Simulation summary

With DFT-r2SCAN, we obtain for a (1 2 1) slab of AlHo$_2$Si$_2$ (Immm, #71) (remark: on (121), next to Ho and Si, at a higher saddle than the lowest, with the bond at 1.93 Å) a N$_2$ dissociation TS energy (r2SCAN) of 0.531 eV.
Calculations on TaCu$_3$Te$_2$S$_2$ (Cmm2, #35) with DFT-r2SCAN yield a volume of 23.5 Å^3/atom.